Simulation summary

r2SCAN run on Th3Ni8Ge8 (space group I4/mmm, tetragonal) finished: magnetic moment = 0.0 μB/atom
HSE06 run on ilmenite-type MgSnO3 (space group R-3) finished: volume = 11 Å³/atom
HSE06+D3 run on HgMo2Te4 (space group P-3m1, trigonal) finished: volume = 24 Å³/atom
r2SCAN run on SrAg2V4O12 (space group P4/nbm, tetragonal) finished: shear modulus = 22 GPa, Young's modulus = 59 GPa
the study of doping limits (r²SCAN+rVV10, against HSE06's band edges) run on In2SeS2 (space group I41md) finished: p-type doping limit above the valence-band top = 0.47 eV
r²SCAN+U run on Ca3VO4 (space group R-3m), neutral V vacancy, V-rich finished: formation energy = 1.8 eV
r²SCAN+rVV10 run on BiInTeO6 (space group P312), (0001) surface, another cut (remark: may be polar) finished: surface energy = 2.0 J/m2
the study of adsorption in HSE06 (starting from r²SCAN+rVV10's structures) run on stannite copper cadmium tin sulfide, (001) surface finished: adsorption energy of O by HSE06 = 2.66 eV, adsorption energy of S by HSE06 = 1.35 eV, adsorption energy of O less that of S by HSE06 = 1.30 eV